DFT results

| Compound | Space group | Case | Functional | Remark | Result |
|---|---|---|---|---|---|
| amorphous Al2O3 | - | one Ne atom, at one cell's lowest site, centred 2.58 Å from the nearest atom of the undisturbed glass, closest contact Ne to O 2.65 Å | rev-vdW-DF2 on r²SCAN+rVV10 geometries | not checked against measurements; a learned potential made the glass | solution energy E_sol (gas-phase reference, negative = bound) 0.17 eV |
| Pd2Si | P-62m | O trapped at a vacancy of Si, the lowest of the inequivalent Si sites, O next to 1 Si, host Si displaced off the lattice sites, including the vacancy's formation, O taken from H2O with release of H2, removed Si referred to the pure element | r²SCAN+rVV10 on rescaled r²SCAN geometries | not checked against measurements | dissolution energy neglecting zero-point vibrations 3.71 eV; solution energy with zero-point vibrational energy (ZPVE) evaluated at the r2SCAN level 3.46 eV |
| ZrN | Fm-3m | interstitial Pt | r2SCAN meta-GGA | not checked against measurements; it pushes an atom of N off its site | Pt defect formation energy (reference: elemental bulk Pt) 8.09 eV |
| single interstitial Cu atom in a-ZnSnO₃ | - | -1 charge state, Fermi level at the middle of the gap, averaged over supercells using the most stable site in each | r²SCAN+rVV10 on r²SCAN geometries | not checked against measurements; a learned potential made the glass; charge or spin leaves the guest in some cells | solution energy with respect to elemental bulk Cu 0.85 eV; solution energy relative to a free Cu atom -3.29 eV |
| amorphous phase of SiO₂ | - | one Xe atom, site of lowest insertion energy in one supercell, nearest atom of the unperturbed glass 3.23 Å from its center, tightest contact Xe–O 3.31 Å | r²SCAN on r²SCAN+rVV10 geometries | not checked against measurements; a learned potential made the glass | solution energy E_sol (gas-phase reference, negative = bound) 0.06 eV |
| MoSi₂ | I4/mmm | substitutional Au on the Si site (Au(Si)), chemical-potential range limited by precipitation of the pure elements or by vacancies forming spontaneously, without other compounds as competing phases | RPBE on r²SCAN geometries | not checked against measurements; may not be converged with the cell's size | dissolution energy of Au from bulk Au (Mo-rich) 1.91 eV; dissolution energy of Au from bulk Au (Si-rich) 2.60 eV |
| an extra Mo atom in amorphous silicon oxycarbide with 9% C and no H | - | charge 0, mean over cells' lowest sites | r²SCAN+rVV10 on r²SCAN geometries | not checked against measurements; the glass is a bond-switching model | solution energy with respect to elemental bulk Mo 3.51 eV; solution energy relative to a free Mo atom -2.48 eV |
| Al₃Ti | I4/mmm | one B atom captured by the Al monovacancy, lowest-energy V_Al site, B coordination: 4 Ti + 8 Al, incl. E_f(V_Al), μ_B from B₂H₆ with H₂ released, μ_Al from pure Al | r2SCAN meta-GGA | not checked against measurements | dissolution energy neglecting zero-point vibrations 1.85 eV; ZPE-corrected solution energy 1.46 eV |
| CoSi2 | Fm-3m | Mo on Si's site, rich limits set by the pure elements or spontaneous vacancies, ignoring other compounds | PBEsol on r²SCAN geometries | not checked against measurements | dissolution energy of Mo from bulk Mo (Co-rich) 0.04 eV; dissolution energy of Mo from bulk Mo (Si-rich) 0.90 eV |
| single Ga atom inserted into an amorphous SiCN:H network with 39 at.% H | - | +1 charge state, Fermi level at the middle of the gap, averaged over supercells using the most stable site in each | r2SCAN meta-GGA | not checked against measurements; the glass is a bond-switching model; the glass settled further in some cells | solution energy with respect to elemental bulk Ga 1.56 eV; solution energy relative to a free Ga atom -1.27 eV |
| ScAl₃ | Pm3̄m | substitutional Pd on the Al site (Pd(Al)), chemical-potential range limited by precipitation of the pure elements or by vacancies forming spontaneously, without other compounds as competing phases | optB86b-vdW on r²SCAN geometries | not checked against measurements | dissolution energy of Pd from bulk Pd (Al-rich) -1.20 eV; dissolution energy of Pd from bulk Pd (Sc-rich) -1.84 eV |
| single interstitial W atom in a-Ti₃₇Al₂₇C₃₆ | - | optimized from starting points in the largest free-volume pockets, avg. over sites | PBEsol on r²SCAN geometries | not checked against measurements; a learned potential made the glass | solution energy with respect to elemental bulk W 0.66 eV |
| single interstitial Al atom in a-Al₂O₃ | - | +1 charge state, Fermi level at the middle of the gap, averaged over supercells using the most stable site in each | HSE06 on r²SCAN geometries | not checked against measurements; a learned potential made the glass | solution energy relative to a free Al atom -3.86 eV |
| Ti₂N | P4₂/mnm | Pt interstitial defect (Ptᵢ) | RPBE on r²SCAN geometries | not checked against measurements | Pt defect formation energy (reference: elemental bulk Pt) 3.52 eV |
| interstitial Pb solute atom in organically modified silicate glass (SiCOH) with two methyl groups to every three Si | - | +2 charge state, Fermi level at the middle of the gap, averaged over supercells using the most stable site in each | r2SCAN meta-GGA | not checked against measurements; the glass is a bond-switching model | solution energy with respect to elemental bulk Pb 3.16 eV; solution energy relative to a free Pb atom 0.35 eV |
| Ni₂Si | Pnma | one O atom captured by the Ni monovacancy, symmetry-distinct Ni site of lowest energy, 2 O–Si and 2 O–Ni contacts, vacancy creation included, O₂ gas and elemental Ni as reservoirs | r2SCAN meta-GGA | not checked against measurements | dissolution energy neglecting zero-point vibrations 0.13 eV; ZPE-corrected solution energy 0.16 eV |
| amorphous organosilicate dielectric (SiCOH) averaging 0.33 methyl groups per silicon atom (simulated as Si₃₀C₁₀O₅₅H₃₀) | - | one HCl molecule, site of lowest insertion energy in one supercell, nearest atom of the unperturbed glass 2.44 Å from its center, tightest contact H–O 1.92 Å | r²SCAN+rVV10 | not checked against measurements; the glass is a bond-switching model | solution energy E_sol (gas-phase reference, negative = bound) -0.45 eV; zero-point correction to the dissolution energy 0.05 eV |
| amorphous Si4O5N2 | - | one Cl2 molecule, at one cell's lowest site, centred 2.55 Å from the nearest atom of the undisturbed glass, closest contact Cl to O 2.80 Å | rev-vdW-DF2 on r²SCAN+rVV10 geometries | not checked against measurements; a learned potential made the glass; for the intact gas, which may also react with the glass | solution energy E_sol (gas-phase reference, negative = bound) 0.13 eV |
| AlIr | Pm3̄m | one F atom captured by the Al monovacancy, F coordination: 8 Ir + 6 Al, vacancy E_f included, F ref.: HF with H₂ evolved, Al ref.: pure element | RPBE on rescaled r²SCAN geometries | not checked against measurements; the real crystal is probably full of vacancies, unlike this ideal one | dissolution energy neglecting zero-point vibrations 4.22 eV; solution energy with zero-point vibrational energy (ZPVE) evaluated at the r2SCAN level 4.15 eV |
| TiN | Fm3̄m | I interstitial defect (Iᵢ), most stable configuration, I on the site of a displaced N atom, 6 Ti and 13 N neighboring I, host N left off lattice positions, I from HI with H₂ evolution | r2SCAN meta-GGA | not checked against measurements; the small cell strains the interstitial, raising its energy | dissolution energy neglecting zero-point vibrations 15.08 eV; ZPE-corrected solution energy 15.11 eV |
| AlRu | Pm3̄m | one S atom captured by the Ru monovacancy, S coordinated by 7 Ru and 4 Al, one Al displaced from its site onto the Ru sublattice, vacancy formation energy included, S referenced to S₂ gas and removed Ru to elemental Ru | PBEsol on rescaled r²SCAN geometries | not checked against measurements | dissolution energy neglecting zero-point vibrations 0.24 eV; solution energy with zero-point vibrational energy (ZPVE) evaluated at the r2SCAN level 0.26 eV |
| single interstitial Mo atom in a-W₃₉Si₂₃N₃₈ | - | optimized from starting points in the largest free-volume pockets, avg. over sites | RPBE on r²SCAN geometries | not checked against measurements; a learned potential made the glass; the glass settled further at some sites | solution energy with respect to elemental bulk Mo 0.21 eV |
| an extra La atom in organosilicate glass (SiCOH) with two methyl groups to three Si | - | charge 0, mean over cells' lowest sites | r2SCAN meta-GGA | not checked against measurements; the glass is a bond-switching model | solution energy with respect to elemental bulk La 0.90 eV; solution energy relative to a free La atom -3.03 eV |
| single interstitial Be atom in a-Al₂O₃ | - | +2 charge state, Fermi level at the middle of the gap, averaged over supercells using the most stable site in each | HSE06 on r²SCAN geometries | not checked against measurements; a learned potential made the glass; the glass settled further in some cells | solution energy relative to a free Be atom -6.27 eV |
| Cu | Fm3̄m | Fe at a substitutional site (Fe(Cu)) | PBEsol on r²SCAN geometries | not checked against measurements | Fe defect formation energy (reference: elemental bulk Fe) 0.87 eV |
| excess Co atom dissolved in fluorosilicate glass (SiOF) at 7% F | - | +1 charge state, Fermi level at the middle of the gap, averaged over supercells using the most stable site in each | r²SCAN+rVV10 on r²SCAN geometries | not checked against measurements; the glass is a bond-switching model | solution energy with respect to elemental bulk Co 2.56 eV; solution energy relative to a free Co atom -2.33 eV |
| single interstitial Ru atom in a-MgSiO₃ | - | charge state 0, averaged over the lowest-energy site in each cell | HSE06 on r²SCAN geometries | not checked against measurements; a learned potential made the glass; the glass settled further in some cells | solution energy relative to a free Ru atom -1.41 eV |
| ZrB₂ | P6/mmm | substitutional Al on the B site (Al(B)) | PBEsol on r²SCAN geometries | not checked against measurements; may not be converged with the cell's size | dissolution energy of Al with elemental bulk Al and B as reference states 3.48 eV |
| AlTi | P4/mmm | one P atom captured by the Al monovacancy, P coordinated by 8 Ti and 4 Al, vacancy formation energy included, P referenced to P2 gas and removed Al to elemental Al | RPBE on rescaled r²SCAN geometries | not checked against measurements; run without spin, though r2SCAN would give the crystal moments | dissolution energy neglecting zero-point vibrations -1.05 eV; solution energy with zero-point vibrational energy (ZPVE) evaluated at the r2SCAN level -1.04 eV |
| single interstitial Mo atom in a-Zn₂SiO₄ | - | +3 charge state, Fermi level at the middle of the gap, averaged over supercells using the most stable site in each | r²SCAN+rVV10 on r²SCAN geometries | not checked against measurements; a learned potential made the glass | solution energy with respect to elemental bulk Mo -0.27 eV; solution energy relative to a free Mo atom -6.25 eV |
| single interstitial Ru atom in a-Ta₂O₅ | - | +3 charge state, Fermi level at the middle of the gap, averaged over supercells using the most stable site in each | PBEsol on r²SCAN geometries | not checked against measurements; a learned potential made the glass | solution energy with respect to elemental bulk Ru 1.42 eV; solution energy relative to a free Ru atom -6.35 eV |
| AlTi₂N | P6₃/mmc | substitutional Cu on the Ti site (Cu(Ti)) | PBEsol on r²SCAN geometries | not checked against measurements | dissolution energy of Cu with elemental bulk Cu and Ti as reference states 3.07 eV |